When 3R-niobium disulfide (+1% uniaxial strain along [11-20]) is calculated with PBEsol+DMFT, the max. long-lived d moment (PM state) is 0.247 Bohr magnetons, the largest instantaneous d-electron local moment is 1.691 Bohr magnetons and the quasiparticle mass renormalisation is 1.184.
When TaFe6Ga in P4/mmm, no. 123 is calculated with PBEsol+DMFT, the max. long-lived d moment (PM state) is 1.565 Bohr magnetons and the largest instantaneous d-electron local moment is 2.192 Bohr magnetons.
When MoPt2S6 in C2/m, no. 12 is calculated with PBEsol+DMFT, the max. long-lived d moment (PM state) is 1.535 Bohr magnetons and the largest instantaneous d-electron local moment is 2.216 Bohr magnetons.
When La2Co17 in R-3m, no. 166 is calculated with PBEsol+DMFT, the max. long-lived d moment (PM state) is 0.875 Bohr magnetons, the largest instantaneous d-electron local moment is 1.633 Bohr magnetons and the quasiparticle mass renormalisation is 2.200.
We ran PBEsol+DMFT on Zr3PtNiAgAl3 in P-6, no. 174 and found that its max. long-lived d moment (PM state) is 0.027 Bohr magnetons, its largest instantaneous d-electron local moment is 1.004 Bohr magnetons and its quasiparticle mass renormalisation is 1.015.
When FeZn6Ga6 in C2/m is calculated with PBEsol+DMFT, the max. long-lived d moment (PM state) is 0.752 Bohr magnetons, the largest instantaneous d-electron local moment is 1.846 Bohr magnetons and the quasiparticle mass renormalisation is 1.416.
We ran PBEsol+DMFT on Pd3Sb4 in C2/m, no. 12 (at 7.5 GPa) and found that its max. long-lived d moment (PM state) is 0.017 Bohr magnetons, its largest instantaneous d-electron local moment is 0.718 Bohr magnetons and its quasiparticle mass renormalisation is 1.011.
When Co8Pt3 in C2/m, no. 12 is calculated with PBEsol+DMFT, the max. long-lived d moment (PM state) is 0.907 Bohr magnetons, the largest instantaneous d-electron local moment is 1.677 Bohr magnetons and the quasiparticle mass renormalisation is 2.339.
We ran PBEsol+DMFT on MgFePd6 in Fmm2 and found that its max. long-lived d moment (PM state) is 3.061 Bohr magnetons and its largest instantaneous d-electron local moment is 3.161 Bohr magnetons.
We ran PBEsol+DMFT on Co3NiAl4 in P3m1, no. 156 and found that its max. long-lived d moment (PM state) is 0.616 Bohr magnetons, its largest instantaneous d-electron local moment is 1.545 Bohr magnetons and its quasiparticle mass renormalisation is 1.869.
We ran PBEsol+DMFT on Fe3Sn in P63/mmc (+1% biaxial strain in the (10-10) plane, other dimensions held) and found that its max. long-lived d moment (PM state) is 1.746 Bohr magnetons, its largest instantaneous d-electron local moment is 2.301 Bohr magnetons and its quasiparticle mass renormalisation is 4.546.
We ran PBEsol+DMFT on Ag2VGaO4 in C2/m, no. 12 and found that its max. long-lived d moment (PM state) is 1.864 Bohr magnetons and its largest instantaneous d-electron local moment is 2.128 Bohr magnetons.
We ran PBEsol+DMFT on Fe2NiAl3 in P4/mmm (on the lattice of Fe2IrAl3) and found that its max. long-lived d moment (PM state) is 0.629 Bohr magnetons, its largest instantaneous d-electron local moment is 1.764 Bohr magnetons and its quasiparticle mass renormalisation is 1.716.
When Fe6InSb in P4/mmm, no. 123 is calculated with PBEsol+DMFT, the max. long-lived d moment (PM state) is 1.926 Bohr magnetons and the largest instantaneous d-electron local moment is 2.387 Bohr magnetons.
When Sc4Mn2Fe2Si3Ge in Pm, no. 6 is calculated with PBEsol+DMFT, the max. long-lived d moment (PM state) is 2.757 Bohr magnetons and the largest instantaneous d-electron local moment is 3.135 Bohr magnetons.
We ran PBEsol+DMFT on K2NiH4 in I4/mmm and found that its max. long-lived d moment (PM state) is 0.000 Bohr magnetons and its largest instantaneous d-electron local moment is 0.861 Bohr magnetons.